First-principles data

At the HSE06 level, Er2Te4O11 in C2/c (temperature: 300) shows a lattice thermal conductivity along c at 300 K by the Boltzmann equation in HSE06 of 1.76 W/(m K).

According to AMSET without the carriers' screening of phonons (r²SCAN's bands fitted to HSE06's, with spin-orbit coupling), CdGaSbTe in R3m has a share of polar phonons in the pure crystal's scattering of holes at 600 K of 90 %, a ratio of the best axis's peak power factor with holes at 600 K by AMSET to the worst axis's at that doping of 1.4, a peak power factor with holes at 600 K by AMSET along the best axis of 24.5 μW/(cm K²), a conductivity with 10¹⁹ holes per cm³ at 600 K by AMSET of 129 S/cm and a mobility with 10¹⁹ holes per cm³ at 600 K by AMSET of 81 cm²/(V s).

According to r²SCAN+rVV10, AlHo3S6 in Cmc2_1 has a density of 5.35 g/cm³ and an energy above competing phases of -7 meV/atom.

According to r²SCAN, Hf2Y2O5S2 in I4/mmm has a formation energy of -3.4 eV per atom.

According to r²SCAN, MgZr2Cu in P4mm has a formation energy of -0.1 eV per atom.

According to r²SCAN, potassium tellurite in P-3 has a net magnetic moment of 0.0 μB per atom.

At the r²SCAN level, Fe2Ca2N3(001) surface in C2/m shows a surface energy of 1.1 J/m².

According to r²SCANh, Rh2TeO6 in Pnnm has a calculated band gap of 1.4 eV.

At the r²SCAN+U level, Cu8Fe2O21P4 in C2/m shows a bulk modulus of 114 GPa.

At the r²SCAN level, Sc4BS3 in Cmmm shows a mean ε2 of the transitions between bands from 800 to 2500 nm of 8.8, a mean absorption of a small sphere in water from 700 to 1350 nm of 9.3 μm² per μm³ and a mean absorption of a small sphere in water from 400 to 700 nm of 20.6 μm² per μm³.

According to r²SCAN+rVV10, TlSbP2Se6 in P21 has a net magnetic moment of 0.0 μB per atom.

At the r²SCAN level, In3Sc7 in Immm (remark: the magnetic order is undecided) shows a largest atomic moment of 0.45 μB, a magnetisation of 0.19 T, a size of the spin polarisation at Fermi level of 68 % and a lead of parallel spins over the best other order of 2 meV per magnetic atom.

According to r²SCAN, BiScTe3 in R3m has a volume of 33 Å³ per atom.

In the lab, CdSiP2 (I-42d) shows a thermal conductivity of 13.6 W/(m K) (chalcopyrite, single crystal). At the Boltzmann equation in r²SCAN level, chalcopyrite cadmium silicon phosphide shows a share of the lattice thermal conductivity that is tunnelling between modes at 300 K by the Boltzmann equation in r2SCAN of 0.74 %, a ratio of the best direction's lattice thermal conductivity to the worst's at 300 K by the Boltzmann equation in r2SCAN of 1.09, a lattice thermal conductivity in its worst direction at 300 K by the Boltzmann equation in r2SCAN of 12.00 W/(m K), a mean width of the phonons, as a share of their frequency, at 300 K by the Boltzmann equation in r2SCAN of 0.82 % and a mean lattice thermal conductivity in r2SCAN at 300 K of 12.72 W/(m K).

At the r²SCAN, from the optical spectrum level, Rh7Sc4As6 in Im-3m shows a plasma energy of the free electrons of 2.88 eV.

According to HSE06, SmPrTe3 in Pnma (remark: 4f levels left out) has a calculated least direct gap of 0.49 eV.